DFT results

Crystal	Space group	System	Method	Remark	Result
intermetallic Ta6AlGa	Amm2, orthorhombic	-	LAK	-	density of states within about 0.2 eV of the Fermi energy 0.397 states/eV per atom
intermetallic Zr8Zn4InGa3	Immm, orthorhombic	under biaxial strain of -4.5% in the (010) plane	MS0	-	density of states within about 0.4 eV of the Fermi energy 0.682 states/eV per atom
mercury tin sulfide HgSnS	Cmcm, orthorhombic	at 2 GPa	rev-vdW-DF2	-	density of states within about 0.2 eV of the Fermi energy 0.122 states/eV per atom
Zr2W3TiC6	P4mm	on the lattice of Ta2W3TiC6	BLYP	-	density of states within about 0.4 eV of the Fermi energy 0.367 states/eV per atom
Cd3MgS2Te2	Pmm2, orthorhombic	under biaxial strain of -0.8% in the (100) plane	DD-RSH-CAM	-	calculated minimum vertical band gap 1.853 eV
intermetallic Ni3In	P6_3/mmc, hexagonal	under biaxial strain of +4.5% in the (0001) plane	MS-B86bl	-	density of states within about 0.2 eV of the Fermi energy 0.751 states/eV per atom; spin polarization near the Fermi level -37.99 %; maximum local spin moment 0.333 μB
intermetallic MgIrLi2	I4/mmm, tetragonal	-	PET-MAD-S 1.6 (machine-learned potential)	-	formation enthalpy -0.14 eV per atom
intermetallic Ti2W5	C2/m, monoclinic	-	MACE-MPA-0 (machine-learned potential)	-	shear modulus (VRH average) 101.0 GPa; Young's modulus (Voigt–Reuss–Hill average) 267.1 GPa; Poisson's ratio νH in the Hill approximation 0.321; isotropic aggregate VP 5.070 km/s; S-wave velocity of the polycrystalline material 2.601 km/s; elastic Debye temperature θD 343.4 K
KBa2O6I	Fm-3m, cubic	-	SevenNet-l3i5 (machine-learned potential)	-	compression modulus 75 GPa
C26H8Br2F14N2O4	P-1, triclinic	-	rVV10	doubtful: two programs disagree under rVV10	me* 3.39 m0
Zn4O3S	I-42m, tetragonal	-0.8% uniaxial deformation along [110]	r2SCAN	-	me* 0.18 m0
SmFeSn	P4/nmm	-	PBEsol	-	atomic volume 22.6 Å³/atom